formula	space group	theory	computed min. direct gap [eV]
Au2SiTe4Zn	I-42m, #121	PBE0	0.897
FrScTe2	P6_3/mmc, #194	DD-PBE0	1.931